Computed values

polar o-ZrO2 co-doped on the cation sublattice with Sc (9.38%) and V (9.38%) (zero external stress, one Zr26Sc3V3O64 SQS supercell, one domain, index 1 for the long axis and 3 for the polar axis, pointing along P relative to fluorite) was studied in r2SCAN (remark: not checked against measurements), where its elastic constant C44 equals 69 GPa, its elastic constant C55 equals 36 GPa and its elastic constant C66 equals 42 GPa.
Within r2SCAN, ZrO2:Mg (Pca2₁, 3.12% cation-site substitution, 1.56% of O sites vacant for charge balance) ((001) layer strained biaxially by +2%, random alloy modelled by a single Zr31MgO63 SQS, no domain walls, long axis as 1 and polarization direction as 3, fluorite taken as the nonpolar reference) (remark: not checked against measurements) is found to have an elastic constant C44 of 73 GPa, an elastic constant C55 of 51 GPa and an elastic constant C66 of 85 GPa.
polar o-HfO2 co-doped on the cation sublattice with Al (6.25%) and Ta (6.25%) ((001) layer strained biaxially by -2%, random alloy modelled by a single Hf28Al2Ta2O64 SQS, no domain walls, long axis as 1 and polarization direction as 3, fluorite taken as the nonpolar reference) was studied in PBEsol (remark: not checked against measurements), where its elastic constant C44 equals 90 GPa, its elastic constant C55 equals 93 GPa and its elastic constant C66 equals 119 GPa.
Within LDA, polar o-Hf0.5Zr0.5O2 co-doped on the cation sublattice with Lu (12.5%) and Nb (12.5%) (zero external stress, one Hf12Zr12Lu4Nb4O64 SQS supercell, one domain, index 1 for the long axis and 3 for the polar axis, pointing along P relative to fluorite) (remark: not checked against measurements) is found to have an elastic constant C44 of 87 GPa, an elastic constant C55 of 92 GPa and an elastic constant C66 of 132 GPa.
Si-doped polar orthorhombic (Pca2_1) ZrO2 with Si on 6.25% of the cation sites and uncompensated vacancies on 3.12% of the O sites (zero external stress, one Zr30Si2O62 SQS supercell, one domain, index 1 for the long axis and 3 for the polar axis, pointing along P relative to fluorite) was studied in PBEsol (remark: not checked against measurements), where its elastic constant C44 equals 73 GPa, its elastic constant C55 equals 53 GPa and its elastic constant C66 equals 90 GPa.
Within LDA, polar orthorhombic ZrO2 (space group Pca2_1) with 6.25% of the cations replaced by Ga and 3.12% of the anions replaced by F (zero external stress, one Zr30Ga2O62F2 SQS supercell, one domain, index 1 for the long axis and 3 for the polar axis, pointing along P relative to fluorite) (remark: not checked against measurements) is found to have an elastic constant C44 of 76 GPa, an elastic constant C55 of 76 GPa and an elastic constant C66 of 115 GPa.
polar o-HfO2 co-doped on the cation sublattice with Y (6.25%) and Ta (6.25%) ((001) layer strained biaxially by 0%, random alloy modelled by a single Hf28Y2Ta2O64 SQS, no domain walls, long axis as 1 and polarization direction as 3, fluorite taken as the nonpolar reference) was studied in r²SCAN+rVV10 (remark: not checked against measurements), where its elastic constant C44 equals 96 GPa, its elastic constant C55 equals 96 GPa and its elastic constant C66 equals 137 GPa.
Within r²SCAN+rVV10, Hf0.5Zr0.5O2:Ca (Pca2₁, 3.12% cation-site substitution, 1.56% of O sites vacant for charge balance) ((111) layer strained biaxially by -2%, random alloy modelled by a single Zr16Hf15CaO63 SQS, no domain walls, long axis as 1 and polarization direction as 3, fluorite taken as the nonpolar reference) (remark: not checked against measurements) is found to have an elastic constant C44 of 90 GPa, an elastic constant C55 of 92 GPa and an elastic constant C66 of 127 GPa.
polar orthorhombic (Pca21) ZrO2 with C on 6.25% of the cation sites (stress-free, one quasi-random Zr30C2O64 cell, single domain, axis 1 the long one and 3 along the polarization as counted from fluorite) was studied in HSE06 (remark: not checked against measurements), where its elastic constant C44 equals 75 GPa, its elastic constant C55 equals 65 GPa and its elastic constant C66 equals 98 GPa.
polar o-ZrO2 co-doped on the cation sublattice with Ca (6.25%) and W (6.25%) (zero external stress, one Zr28Ca2W2O64 SQS supercell, one domain, index 1 for the long axis and 3 for the polar axis, pointing along P relative to fluorite) was studied in PBEsol (remark: not checked against measurements), where its elastic constant C44 equals 76 GPa, its elastic constant C55 equals 76 GPa and its elastic constant C66 equals 110 GPa.
Within PBEsol, Pca2_1 ZrO2:(Y,Ge) with 6.25% Y and 3.12% Ge on the cation sublattice and 1.56% charge-compensating V_O on the O sublattice (zero external stress, one Zr29Y2GeO63 SQS supercell, one domain, index 1 for the long axis and 3 for the polar axis, pointing along P relative to fluorite) (remark: not checked against measurements) is found to have an elastic constant C44 of 64 GPa, an elastic constant C55 of 60 GPa and an elastic constant C66 of 99 GPa.
Within r2SCAN, polar orthorhombic (Pca21) HfO2 with Ce on 12.5% of the cation sites, with the dopants clustered on neighbouring sites (stress-free, Hf28Ce4O64 cell, single domain, axis 1 the long one and 3 along the polarization as counted from fluorite) (remark: not checked against measurements) is found to have an elastic constant C44 of 90 GPa, an elastic constant C55 of 81 GPa and an elastic constant C66 of 119 GPa.
Within LDA, layered Al-doped Pca2₁ HfO2, Al on 6.25% of cation sites filling adjacent cation planes ⊥ b in turn, with compensating vacancies on 1.56% of O sites (0 GPa, relaxed Hf30Al2O63 supercell, single domain, 1-axis on the long axis, 3-axis on the polarization vector as defined from cubic fluorite) (remark: not checked against measurements) is found to have an elastic constant C44 of 85 GPa, an elastic constant C55 of 80 GPa and an elastic constant C66 of 121 GPa.
Within LDA, Hf0.5Zr0.5O2:Gd (Pca2₁, 6.25% cation-site substitution, 1.56% of O sites vacant for charge balance) ((111) layer strained biaxially by -2%, random alloy modelled by a single Hf15Zr15Gd2O63 SQS, no domain walls, long axis as 1 and polarization direction as 3, fluorite taken as the nonpolar reference) (remark: not checked against measurements) is found to have an elastic constant C44 of 86 GPa, an elastic constant C55 of 88 GPa and an elastic constant C66 of 126 GPa.
Within LDA, polar o-Hf0.5Zr0.5O2 co-doped on the cation sublattice with In (6.25%) and Ta (6.25%) (zero external stress, one Hf14Zr14In2Ta2O64 SQS supercell, one domain, index 1 for the long axis and 3 for the polar axis, pointing along P relative to fluorite) (remark: not checked against measurements) is found to have an elastic constant C44 of 89 GPa, an elastic constant C55 of 93 GPa and an elastic constant C66 of 132 GPa.
ZrO2:Sb (Pca2₁, 12.5% cation-site substitution, 3.12% of O sites vacant for charge balance) (zero external stress, one Zr28Sb4O62 SQS supercell, one domain, index 1 for the long axis and 3 for the polar axis, pointing along P relative to fluorite) was studied in LDA (remark: not checked against measurements), where its elastic constant C44 equals 75 GPa, its elastic constant C55 equals 65 GPa and its elastic constant C66 equals 100 GPa.